Computed values

compound  case  method  remark  ⁷¹Ga quadrupolar coupling constant C_Q [MHz]
In-Ga-O in the amorphous phase (In:Ga at. ratio 1:5)  Ga atom (bonded to 4 O; 3.21 Å from the defect) at interstitial H (charge -1; as H on metal; nearest metals Ga at 1.6 Å, Ga at 1.7 Å, Ga at 2.7 Å, Ga at 3.1 Å and Ga at 3.1 Å)  LAK on r2SCAN geometries  such values missed their lab check; a learned potential made the glass; usually not the lowest form at this charge  13.8